Computed values

According to PBEsol on rescaled r2SCAN geometries, the substitutional-interstitial W-H pair (W on the Ru site) in Ru [P6₃/mmc] (separated by 2.00 Å, 4 host atoms adjacent to both, 5 Ru around H, 96-site supercell) (remark: not checked against measurements) has a binding energy (positive if they attract) of -0.017 eV.
According to DFT-r2SCAN, the H-H pair (interstitial H) in Mo [Im-3m] (108-site supercell, 1.62 Å apart, sharing 3 host neighbours, each H beside 4 Mo) (remark: not checked against measurements) has a binding energy (positive if they attract) of -0.430 eV.
According to PBEsol on rescaled r2SCAN geometries, the substitutional-interstitial Si-H pair (Si on the Al site) in Al [Fm3̄m] (separated by 3.26 Å, 2 host atoms adjacent to both, 4 Al around H, 108-site supercell) (remark: not checked against measurements) has a binding energy (positive if they attract) of -0.011 eV.
At the RPBE on rescaled r2SCAN geometries level, the Mn-S complex formed by replacing two Cu atoms with one Mn and one S in Cu [Fm3̄m] (4.43 Å pair in a 108-site cell, parent sites 4.37 Å apart, 2 host atoms common to both first shells) (remark: the same calculation in r2SCAN missed its lab check on indium's pairs in Cu and Ag) shows a binding energy (positive if they attract) of 0.024 eV.
According to HSE06+rVV10 on r2SCAN+rVV10 geometries, one Cd atom on free-standing monolayer 1H-WS2 with a vacancy of one W and all its six S neighbours (remark: the same calculation in r2SCAN+rVV10 missed its lab check; the empty opening is metastable) has a binding energy (at its deepest site, against the free atom, positive if bound) of 4.38 eV and an energy relative to an adatom on the pristine sheet (at its deepest site) of -4.15 eV.
According to DFT-r2SCAN, the Mn-H pair (Mn on Ir's site and interstitial H) in Ir [Fm-3m] (108-site supercell) (remark: not checked against measurements) has a binding energy (of the most stable configuration found, positive if they attract) of 0.165 eV.
At the RPBE on rescaled r2SCAN geometries level, the substitutional-interstitial Cu-N pair (Cu on the Rh site) in Rh [Fm3̄m] (separated by 2.03 Å, 4 host atoms adjacent to both, 5 Rh around N, 108-site supercell) (remark: not checked against measurements) shows a binding energy (positive if they attract) of 0.126 eV.
At the RPBE on rescaled r2SCAN geometries level, the interstitial-interstitial H–O complex in Co [Fm3̄m] (supercell of 108 sites, d(H–O) = 2.52 Å, 2 host neighbors in common, CN(H–Co) = 6, CN(O–Co) = 6) (remark: not checked against measurements) shows a binding energy (positive if they attract) of 0.013 eV.
At the r2SCAN+rVV10 level, 1T-PtSe₂ monolayer, free-standing, with adjacent upper-face and lower-face Se vacancies at minimum separation and one Cd atom (remark: this method missed its lab check) shows a binding energy (at its deepest site, against the free atom, positive if bound) of 1.81 eV, an energy relative to the free atom (at the transition state for passing through) of -0.84 eV, an energy relative to bulk Cd (at its deepest site) of -0.49 eV, an energy relative to bulk Cd (at the transition state for passing through) of 0.49 eV, an energy relative to an adatom on the pristine sheet (at its deepest site) of -1.52 eV and an energy relative to an adatom on the pristine sheet (at the transition state for passing through) of -0.55 eV.
At the RPBE on rescaled r2SCAN geometries level, the interstitial-interstitial H–O complex in AlRu [Pm3̄m] (CsCl-type, 108 sites, 2.99 Å separation, no host atom shared as a neighbour, H surrounded by 2 Ru and 2 Al, O by 2 Al and 2 Ru) (remark: not checked against measurements) shows a binding energy (positive if they attract) of -0.020 eV.